Q: What does r2SCAN meta-GGA give for Si at a Ru site of the [11̄0] Σ9 (221) symmetric tilt grain boundary in RuAl with the CsCl structure (solute swapped for a Ru atom 1.3 Å from the plane of the boundary, one per 0.80 nm² of boundary area) (remark: not checked against measurements)?
A: The impurity segregation energy with respect to a substitutional lattice site in bulk RuAl (negative if bound) is -1.36 eV.

Q: What does r2SCAN meta-GGA give for the Mg_Ru substitutional defect at the coincidence interface between RuAl(110) and O-terminated SiO₂(0001) (α-quartz) (solute at the most open of the Ru sites, 1.26 nm² of interface per solute, matching 10:6 surface unit cells, rotated 0°, SiO₂ at 1.1% and -1% strain) (remark: not checked against measurements; an idealized interface, with no sites tried inside the SiO2; the partner has distorted; may not be fully relaxed; the host has moments that may be an artifact; the interface was relaxed in a higher electronic state)?
A: The impurity segregation energy with respect to a substitutional lattice site in bulk RuAl (negative if bound) is -2.19 eV.